Simulation summary

SiBr4 in No. 217 was studied in r2SCAN+D3(BJ), where its median ħω of optical transitions equals 9.411 eV. Within rev-vdW-DF2, BNH5Br in No. 36 is found to have a median ħω of optical transitions of 9.099 eV. Within DFT-PBEsol, AlB2N3 in No. 186 is found to have a median ħω of optical transitions of 10.19 eV. Within DFT-PBEsol, Ca2TeSe2 in I4/mmm is found to have a median ħω of optical transitions of 3.469 eV.